{"compound": "amorphous Si0.8La0.2O1.38N0.35 on 4H-SiC", "method": "dielectric-dependent PBE0", "remark": "a learned potential made the glass", "calculated energy gap of the insulator [eV]": 6.54}
{"compound": "amorphous Si0.6Al0.4N1.2/4H-SiC stack", "method": "dielectric-dependent PBE0", "remark": "a learned potential made the glass", "calculated energy gap of the insulator [eV]": 4.33}
{"compound": "amorphous yttrium oxide/gallium nitride stack", "method": "dielectric-dependent PBE0", "remark": "a learned potential made the glass", "calculated energy gap of the insulator [eV]": 5.46}
{"compound": "amorphous Al0.5La0.5O0.91N0.39 on 4H-SiC", "method": "dielectric-dependent PBE0", "remark": "a learned potential made the glass", "calculated energy gap of the insulator [eV]": 4.23}
{"compound": "amorphous Y0.6Al0.4O1.09N0.27/4H-SiC stack", "method": "dielectric-dependent PBE0", "remark": "a learned potential made the glass", "calculated energy gap of the insulator [eV]": 4.72}
{"compound": "amorphous Hf0.9Al0.1O1.95/gallium nitride stack", "method": "dielectric-dependent PBE0", "remark": "a learned potential made the glass", "calculated energy gap of the insulator [eV]": 6.07}
{"compound": "amorphous Si0.9Sr0.1O1.9 on GaN", "method": "dielectric-dependent PBE0", "remark": "a learned potential made the glass", "calculated energy gap of the insulator [eV]": 8.52}
{"compound": "amorphous Al0.5P0.5O1.22N0.52/4H-SiC stack", "method": "dielectric-dependent PBE0", "remark": "a learned potential made the glass", "calculated energy gap of the insulator [eV]": 7.11}
{"compound": "amorphous calcium pyrotantalate/4H-SiC stack", "method": "dielectric-dependent PBE0", "remark": "a learned potential made the glass", "calculated energy gap of the insulator [eV]": 6.34}
{"compound": "amorphous Ta0.6Si0.4O2.3 on GaN", "method": "dielectric-dependent PBE0", "remark": "a learned potential made the glass", "calculated energy gap of the insulator [eV]": 6.38}
{"compound": "amorphous aluminum tantalate/gallium nitride stack", "method": "dielectric-dependent PBE0", "remark": "a learned potential made the glass", "calculated energy gap of the insulator [eV]": 6.36}
{"compound": "amorphous La0.7Sr0.3O1.35/gallium nitride stack", "method": "dielectric-dependent PBE0", "remark": "a learned potential made the glass", "calculated energy gap of the insulator [eV]": 4.76}
{"compound": "amorphous La0.8Sc0.2O1.5/4H-SiC stack", "method": "dielectric-dependent PBE0", "remark": "a learned potential made the glass", "calculated energy gap of the insulator [eV]": 5.33}
{"compound": "amorphous Al2Si2O7/4H-SiC stack", "method": "dielectric-dependent PBE0", "remark": "a learned potential made the glass", "calculated energy gap of the insulator [eV]": 8.55}
{"compound": "amorphous Al0.7Ba0.3O0.82N0.35/gallium nitride stack", "method": "dielectric-dependent PBE0", "remark": "a learned potential made the glass", "calculated energy gap of the insulator [eV]": 4.26}
{"compound": "amorphous Si0.7Ge0.3O2/gallium nitride stack", "method": "dielectric-dependent PBE0", "remark": "a learned potential made the glass", "calculated energy gap of the insulator [eV]": 8.15}
{"compound": "amorphous Al0.5Ga0.5O0.91N0.39/gallium nitride stack", "method": "dielectric-dependent PBE0", "remark": "a learned potential made the glass", "calculated energy gap of the insulator [eV]": 4.28}
{"compound": "amorphous Al0.7Si0.3N1.1/gallium nitride stack", "method": "dielectric-dependent PBE0", "remark": "a learned potential made the glass", "calculated energy gap of the insulator [eV]": 4.21}
{"compound": "amorphous LaO0.91N0.39/gallium nitride stack", "method": "dielectric-dependent PBE0", "remark": "a learned potential made the glass", "calculated energy gap of the insulator [eV]": 2.80}
{"compound": "amorphous PTaO5/4H-SiC stack", "method": "dielectric-dependent PBE0", "remark": "a learned potential made the glass", "calculated energy gap of the insulator [eV]": 6.41}
{"compound": "amorphous Al0.9Y0.1O1.09N0.27/4H-SiC stack", "method": "dielectric-dependent PBE0", "remark": "a learned potential made the glass", "calculated energy gap of the insulator [eV]": 5.86}
{"compound": "amorphous Mg0.6Al0.4O1.2/4H-SiC stack", "method": "dielectric-dependent PBE0", "remark": "a learned potential made the glass", "calculated energy gap of the insulator [eV]": 6.40}